[r2SCAN] O13 Ti8 [#12], (205) surface: work function φ = 3.24 eV
[r2SCAN] Al3 Fe4 Si1 [#123], NSP calculation: E_f = -0.16 eV atom⁻¹
[r²SCAN, under hydrostatic pressure] manganese distannide (MnSn₂) [#140]: bulk modulus K under hydrostatic loading = 56.5 GPa
[r2SCAN] Sn3 Zr5 [#193], (101̄0) surface: specific surface energy = 1.58 J/m²
[r2SCAN] cubic Laves phase NaPt₂, (211) surface: specific surface energy = 1.42 J/m²
[r2SCAN] antiperovskite Ca₃GeN: compression modulus = 61 GPa
[G0W0@r²SCAN] strontium nitride (Sr₃N₂) [#206]: minimum over k of Ec(k) − Ev(k) in r2SCAN-based G0W0 = 1.23 eV, G₀W₀/r²SCAN gap difference Eg(direct) − Eg(fundamental) = 0.00 eV
[r2SCAN] Be1 Ge2 N4 Zn1 [#82], (211) surface (remark: may be polar): specific surface energy = 2.36 J/m²
[r²SCAN+D4] C17H17O2N [P-1]: E_f = -0.12 eV atom⁻¹
[r2SCAN] Al2O3 [Pbcn]: crystal density = 4.07 g cm⁻³, formation energy with respect to competing phases = 101 meV atom⁻¹, cohesive energy (E_coh) = 6.35 eV atom⁻¹; vs expt.: Al2O3 (alumina): density = 3.9 g/cm³; Al2O3 (phase not stated): cohesive energy = 6.386 eV per atom (heats of formation)
[r²SCAN+DMFT at 600 K with a fixed double counting, paramagnetic] Ni2In-type dicobalt germanide, double counting: fixed, bands: r2scan, kelvin: 600: DMFT gap in the paramagnetic phase = 0.0 eV, DMFT long-time local moment along one axis in the paramagnetic state, maximum over sites = 0.40 μB, largest instantaneous local magnetic moment along one axis from DMFT = 1.46 μB; vs expt.: Co2Ge (hexagonal, P63/mmc): band gap = 0 eV (metallic, no gap)
[r²SCAN+U] Hf1 O6 V2 [#12]: magnetization M = 0.00 μB/atom
[HSE06 fit to orders, Monte Carlo] Cr6O11 [P-1], transition: Curie: Curie point from an HSE06 fit to magnetic orderings = 199 K
[r2SCAN] hexagonal yttrium indium oxide [#185]: crystal density = 5.96 g cm⁻³, formation energy with respect to competing phases = 4 meV atom⁻¹, cohesive energy (E_coh) = 5.85 eV atom⁻¹
[r²SCAN+rVV10] Al1 Se3 Y1 [#6], (100) surface (remark: may be polar): specific surface energy = 0.44 J/m²
[r2SCAN] EuTl3 [P63/mmc]: E_f = -0.33 eV atom⁻¹
[r2SCAN] chalcopyrite CdSiAs2 [I-42d], (110) surface: ionization potential = 5.43 eV
[r2SCAN] high-temperature lanthanum borate: shear modulus μ = 45 GPa, Young's modulus E = 119 GPa
[r²SCAN+rVV10] Br2 Cl1 Y1 [#12]: mean atomic volume = 33.4 Å³ per atom
[r2SCAN] O5 Ru2 [#15], (310) surface: work function φ = 6.17 eV
[r²SCAN+rVV10] Al1 As1 In2 Se3 [#8], (311̄) surface: specific surface energy = 0.57 J/m²
[diffusion Monte Carlo on cohesion (with LDA's fixed nodes, against r²SCAN)] NaLiB2N2H10 [P-1]: DMC correction to the cohesive energy = 0.03 eV atom⁻¹
[r2SCAN] Ho6 Ni1 Se5 [#12], (010) surface, NSP calculation: work function φ = 2.99 eV
[r²SCAN+rVV10] Ag3 Sb1 Te3 [#62]: shear modulus μ = 8 GPa, Young's modulus E = 22 GPa
[PBE0] B3 Ba5 I1 O9 [#20]: magnetization M = 0.00 μB/atom
[r2SCAN] Fe2 Ga3 Mn1 [#123]: shear modulus μ = 67 GPa, Young's modulus E = 170 GPa
[HSE06] B2 S6 Sr3 [#15]: calculated smallest direct band-gap energy Eg,dir = 3.29 eV
[r²SCAN+U] Cr1 O3 Tl1 [#62]: magnetization M = 0.00 μB/atom
[HSE06, with r²SCAN's spin-orbit correction] Ir1 Sb1 Te1 [#198]: calculated bandgap of the PV cell absorber = 1.20 eV
[r²SCAN+U] BaCaFe4O7 [Cc]: crystal density = 4.67 g cm⁻³, formation energy with respect to competing phases = 23 meV atom⁻¹
[r²SCAN+rVV10] Al4 As4 Cd1 S1 [#160]: crystal density = 3.97 g cm⁻³, formation energy with respect to competing phases = -11 meV atom⁻¹, cohesive energy (E_coh) = 3.82 eV atom⁻¹
[r²SCAN+rVV10] Ga2SbAs [I-42d]: E_f = -0.31 eV atom⁻¹